DFT results

At the ωB97X-D3(BJ) level, the gas-phase oxidative addition of SiH2Cl2 to Rh(acac) to form RhH(SiHCl2)(acac) (acac: acetylacetonate) (remark: the bond is only partly broken in the product) shows a partial charge on the product's rhodium atom (Hirshfeld scheme) of 0.21 e.